Computed values

a-HfO2 terminated by OH at an areal density of 6.7 nm⁻², loss peak (mostly the O-H stretch of weakly hydrogen-bonded OH bonded to two Hf; the lower in wavenumber of 2 such) in the infrared difference spectrum (after less before, reacting groups only, field normal to the surface, 20 cm-1 line width) of the step O-HfCl3* + H2O → O-HfCl2(OH)* + HCl (earlier: HfCl4 binds at O-H and loses Cl as HCl), cell covering 1.2 square nanometres by r2SCAN+rVV10 (remark: not checked against measurements; one small patch, and a learned potential made the glass; the product may have lower forms) -> decrease in IR intensity per cell (single-line equivalent, matched by peak height) 79 km/mol